DFT results

Calculations on ordered In$_{0.5}$Al$_{0.5}$Sb [No. 160] with PBEsol yield an energy relative to the P$\bar{4}$m2 phase of 5.41 meV atom⁻¹.
Calculations on MgCdS2 [R3m] with r2SCAN yield an energy relative to the P$\bar{4}$m2 phase of 3.63 meV atom⁻¹.